| compound | symmetry | system | functional | strain-induced change in total energy [meV atom⁻¹] | uniaxial stress σ (positive in tension) [GPa] |
|---|---|---|---|---|---|
| HfTiO4 | Pc, No. 7 | uniaxial strain ε = -1% along [100] | PBE | 0.950 | -2.569 |